DFT results

When MgCd3Te4 [P-43m, No. 215] is calculated with HSE06 hybrid DFT, the calculated bandgap is 2.00 eV.
We ran HSE06 hybrid DFT on HgAuO2 [P-1, No. 2] and found that its calculated bandgap is 1.33 eV.
When AgNTe2 [Cmmm] is calculated with r2SCAN+rVV10, the calculated bandgap is 0.00 eV.
We ran HSE06 hybrid DFT on Be4(P2S6)3 [C2/m, No. 12] and found that its calculated bandgap is 2.75 eV.
When RuIr3 [I4/mmm, No. 139] is calculated with r2SCAN meta-GGA, the calculated bandgap is 0.00 eV.
We ran HSE06 hybrid DFT on AgScTiS4 [Imma] and found that its calculated bandgap is 0.64 eV.
We ran HSE06 hybrid DFT on Tb(NO3)3 [P21/c, No. 14] (remark: 4f levels left out) and found that its calculated bandgap is 5.35 eV.
When Cu3Co3S8 [R-3m] is calculated with r2SCAN meta-GGA, the calculated bandgap is 0.00 eV.
We ran HSE06 hybrid DFT on SrTa2F11 [Ibam, No. 72] and found that its calculated bandgap is 0.00 eV.
When LaCoGa2 [Cmcm] is calculated with r2SCAN meta-GGA, the calculated bandgap is 0.00 eV.
When Na2Ni(PO4)F [P21/c, No. 14] is calculated with HSE06 hybrid DFT, the calculated bandgap is 5.60 eV.
When Fr2MoOF5 [I4mm, No. 107] is calculated with r2SCAN+U, the calculated bandgap is 2.76 eV.
We ran HSE06 hybrid DFT on KNaTiS3 [Cmcm, No. 63] and found that its calculated bandgap is 2.24 eV.
We ran HSE06 hybrid DFT on TmAcW2N6 [C2/c, No. 15] (remark: 4f levels left out) and found that its calculated bandgap is 3.26 eV.
When C4H8N10O6 [P21/c, No. 14] is calculated with HSE06 hybrid DFT, the calculated bandgap is 4.15 eV.
When Pb(HF2)2 [Fddd, No. 70] is calculated with HSE06 hybrid DFT, the calculated bandgap is 6.70 eV.